## the sublimation Os2(C5HF6N2)2(CO)6(s) → Os2(C5HF6N2)2(CO)6(g) (C5HF6N2 has SMILES FC(F)(F)c1cc(C(F)(F)F)[n-]n1), molecular crystal, space group P-421m, 2 formula units per primitive cell
r²SCAN+rVV10//rev-vdW-DF2 results
remark: the same calculation in rev-vdW-DF2 missed its lab check on differences between like compounds
static sublimation energy (no vibrations): 150.0 kJ/mol
sublimation enthalpy at 298 K: 145.3 kJ/mol

## a single Si adatom on monolayer 1T-HfS2
transition-state theory on rev-vdW-DF2 with r²SCAN+rVV10's prefactor results
remark: the same calculation in r2SCAN+rVV10 missed its lab check on barriers
rate per path of hopping in the easiest direction (25 °C): 14000 s⁻¹
rate per path of hopping in the easiest direction (100 °C): 770000 s⁻¹
rate per path of hopping in the easiest direction (250 °C): 7.4e+07 s⁻¹
rate per path of hopping in the easiest direction (400 °C): 9.2e+08 s⁻¹

## amorphous In-Ga-Zn oxide (In:Ga:Zn = 1:1:2), O atom (bonded to 2 In and 2 Zn at 1.99 to 2.31 Å), defect-free, quenched sample 5
r2SCAN results
remark: such values missed their lab check; a learned potential made the glass
quadrupole coupling C_Q of ¹⁷O: 1.36 MHz
field-gradient asymmetry η: 0.54

## Al [Fm-3m], vanadium (V, which isn't a vacancy) on Al's site
PBEsol results
local moment on the solute: 0.0 μB
change in the total moment from the defect: 0.0 μB